Calculated properties

With HSE06, we obtain for IrRh6In (P4/mmm) (+1.5% uniaxial deformation along [001]) a near-Fermi-level density of states (DOS, window half-width ≈ 0.2 eV) of 0.582 states/eV per atom. With optB88-vdW, we obtain for HfZrRuCo (F-43m) a near-Fermi-level density of states (DOS, window half-width ≈ 0.2 eV) of 0.634 states/eV per atom, a mean Fermi speed of 3.777 10⁵ m/s, an electron spin polarization in an energy window around E_F of 29.00 % and a largest local spin magnetic moment μ_spin of 0.924 μB. With BEEF-vdW, we obtain for AuPdSn4 (I-4m2) a near-Fermi-level density of states (DOS, window half-width ≈ 0.2 eV) of 0.465 states/eV per atom. Calculations on Y6NiGe2 (P-62m) with LDA yield a near-Fermi-level density of states (DOS, window half-width ≈ 0.2 eV) of 1.421 states/eV per atom. Calculations on MoCoNi2Si5 (Imm2) with SOGGA11 yield a near-Fermi-level density of states (DOS, window half-width ≈ 0.2 eV) of 0.631 states/eV per atom. Calculations on Ni5CuGa4 (P4/mmm) with vdW-DF2 yield a near-Fermi-level density of states (DOS, window half-width ≈ 0.2 eV) of 0.470 states/eV per atom. With PBEsol, we obtain for PdPt2Al4 (C2/m) a near-Fermi-level density of states (DOS, window half-width ≈ 0.2 eV) of 0.362 states/eV per atom. With r²SCAN, we obtain for NbMnNi2 (I4/mmm) a near-Fermi-level density of states (DOS, window half-width ≈ 0.2 eV) of 0.652 states/eV per atom, a mean Fermi speed of 3.853 10⁵ m/s, an electron spin polarization in an energy window around E_F of -52.31 %, a G_VRH of 75.77 GPa, a Young's modulus E in the Hill approximation of 198.7 GPa and an elastic stiffness constant C11 of 215.9 GPa.